CaRhN [P4/mmm] was studied in optB88-vdW (remark: without LO-TO splitting), where its ω_max(Γ) equals 830 cm-1.

Zn7S2Se2Te3 [R3m] was studied in PET-OMat-S (machine-learned potential) (remark: without LO-TO splitting), where its ω_max(Γ) equals 299 cm-1.

Within r2SCAN, MnGeN2 [P63/mmc] (remark: without LO-TO splitting) is found to have an ω_max(Γ) of 748 cm-1.

NaOsF6 [R-3] was studied in PBEsol (remark: without LO-TO splitting), where its ω_max(Γ) equals 670 cm-1.

Within HSE06, YTiS [P4/nmm] (remark: without LO-TO splitting) is found to have an ω_max(Γ) of 318 cm-1.

Within LC-ωPBE, RbAu [Fm-3m] (on the lattice of CsAu) (remark: without LO-TO splitting) is found to have an ω_max(Γ) of 45 cm-1.

Within Stillinger-Weber (force field), Cd4STe3 [Amm2] (remark: without LO-TO splitting) is found to have an ω_max(Γ) of 337 cm-1.

BiOsBa2O6 [R-3] (+1.5% strain applied along the [1-100] axis) was studied in PBEsol (remark: not the ground state; without LO-TO splitting), where its ω_max(Γ) equals 710 cm-1.

Within HSE06, ScRh2Ag [P4/mmm] (remark: without LO-TO splitting) is found to have an ω_max(Γ) of 223 cm-1.

PtRhWV [Pmmm] was studied in PBEsol (remark: without LO-TO splitting), where its ω_max(Γ) equals 244 cm-1.

AlIr2Ti [Fm-3m] (at the lattice parameters of TiCo2Al) was studied in SOGGA (remark: without LO-TO splitting), where its ω_max(Γ) equals 427 cm-1.

Within PBEsol, Mo2Si3C5 [R3m] (remark: without LO-TO splitting) is found to have an ω_max(Γ) of 828 cm-1.

Within LDA+U, Al2CuAgO4 [P-6m2] (-3.6% biaxial (0001) strain at constant perpendicular cell length) (remark: without LO-TO splitting) is found to have an ω_max(Γ) of 893 cm-1.

Within MACE-MPA-0 (machine-learned potential), Nb2Ca3O8 [R-3m] (remark: without LO-TO splitting) is found to have an ω_max(Γ) of 879 cm-1.

Within r2SCAN, ordered ZnS0.2Se0.8 [R3m] (-2.4% isotropic strain within the (11-20) plane) (remark: without LO-TO splitting) is found to have an ω_max(Γ) of 332 cm-1.

Within PET-MAD-S 1.6 (machine-learned potential), SnAl2ZnN4 [I-42m] (remark: without LO-TO splitting) is found to have an ω_max(Γ) of 694 cm-1.

L21 MgNi2Sb was studied in PBEsol (remark: without LO-TO splitting), where its ω_max(Γ) equals 283 cm-1.

Sc2Si2Se7 [C2/m] was studied in MACE-MPA-0 (machine-learned potential) (remark: without LO-TO splitting), where its ω_max(Γ) equals 318 cm-1.

Within PBEsol, Al2In2PAs3 [P-4m2] (remark: without LO-TO splitting) is found to have an ω_max(Γ) of 366 cm-1.

Within r2SCAN, PbZn3Hg2S5Se [Cm] (remark: without LO-TO splitting) is found to have an ω_max(Γ) of 334 cm-1.

Ga2InN2As [P3m1] (at a pressure of 10 GPa) was studied in r2SCAN (remark: without LO-TO splitting), where its ω_max(Γ) equals 691 cm-1.

Within GFN1-xTB (tight binding), InGa3P3Sb [Amm2] (remark: without LO-TO splitting) is found to have an ω_max(Γ) of 332 cm-1.

Within PBE0+SOC, Al2GeS [I-42d] (-1% biaxial strain in the (110) plane) (remark: without LO-TO splitting) is found to have an ω_max(Γ) of 408 cm-1.

Within PBEsol, Ag2NaInBr4 [P2/m] (on the lattice of K2NaInBr4) (remark: without LO-TO splitting) is found to have an ω_max(Γ) of 133 cm-1.